Computed values

- InGaZnO4 with an amorphous structure, H atom (neighbours Ga at 1.65 Å (which has 4 O), In at 2.09 Å (5 O); nearest O at 2.52 and 2.52 Å) at an O vacancy holding one H (charge -1; as H on metal; the missing O was bonded to 3 In and 1 Ga; nearest metals Ga at 2.0 Å, Ga at 2.2 Å, In at 2.3 Å, In at 2.3 Å and In at 2.9 Å): HSE06 on r2SCAN geometries (remark: such values missed their lab check, which had only other elements; a learned potential made the glass; metals trap two of the electrons, and in HSE06 such forms are almost never as stable as charge +1; includes a lasting rearrangement of the glass) quadrupole coupling C_Q of ²H 0.074 MHz, field-gradient asymmetry η 0.09